Calculated properties

| compound | symmetry | case | method | remark | result |
|---|---|---|---|---|---|
| Mg6GeO8 | Fm-3m | -4.5% biaxial strain in the (001) plane, other dimensions held | PET-OMAD-S (machine-learned potential) | - | E_strained − E_unstrained 50.14 meV/atom; average of the two in-plane principal stresses (tension taken as positive) -20.39 GPa |
| AlGaBAs3 | P3m1, no. 156 | +3% biaxial (0001) strain at constant perpendicular cell length | GGA-PBEsol | - | E_strained − E_unstrained 19.48 meV/atom; average of the two in-plane principal stresses (tension taken as positive) 4.990 GPa |
| TeSe2 | C2/m, no. 12 | uniaxially strained by +2% along [001] | optB88-vdW | - | E_strained − E_unstrained 1.587 meV/atom; σ (uniaxial, tension positive) 0.918 GPa |
| AlScO3 | P21/m, no. 11 | +3% biaxial strain parallel to (100) | rigid-ion Morse (force field) | - | E_strained − E_unstrained 15.77 meV/atom; average of the two in-plane principal stresses (tension taken as positive) 7.066 GPa |
| In6NP4As | R3, no. 146 | +1% biaxial strain parallel to (0001) | LDA | - | E_strained − E_unstrained 2.207 meV/atom; average of the two in-plane principal stresses (tension taken as positive) 1.492 GPa |
| GaInS2Se | Cmc21, no. 36 | uniaxially strained by -2.25% along [010] | r²SCAN+D3(BJ) | - | E_strained − E_unstrained 1.400 meV/atom; σ (uniaxial, tension positive) -0.894 GPa |
| CsC2O2 | C2/m, no. 12 | uniaxial ε_[010] = +2.4%, ε_⊥ = 0 | MACE-MPA-0 (machine-learned potential) | doubtful: it relaxed to a cell whose proportions differ from the given one's by over 8% | E_strained − E_unstrained 1.293 meV/atom; σ (uniaxial, tension positive) 0.810 GPa |
| Al2GaPAs2 | I-4m2, no. 119 | uniaxially strained by +1% along [001] | GGA-PBEsol | - | E_strained − E_unstrained 0.511 meV/atom; σ (uniaxial, tension positive) 0.773 GPa |
| TaTlK2Se4 | I-42m, no. 121 | -1.2% biaxial strain parallel to (001) | r²SCAN | - | E_strained − E_unstrained 1.259 meV/atom; average of the two in-plane principal stresses (tension taken as positive) -0.534 GPa |
| Al3InN4 | R3m, no. 160 | +2.4% biaxial strain parallel to (0001) | GGA-PBEsol | - | E_strained − E_unstrained 15.46 meV/atom; average of the two in-plane principal stresses (tension taken as positive) 8.748 GPa |
| GaInCu2Te4 | I-4, no. 82 | +2.25% biaxial (110) strain at constant perpendicular cell length | MACE-MPA-0 (machine-learned potential) | - | E_strained − E_unstrained 9.740 meV/atom; average of the two in-plane principal stresses (tension taken as positive) 2.207 GPa |
| Cd4SSeTe2 | P-42m, no. 111 | [001], [100] shear strain component = +2.25% | LDA | - | E_strained − E_unstrained 0.972 meV/atom; shear stress τ 0.469 GPa |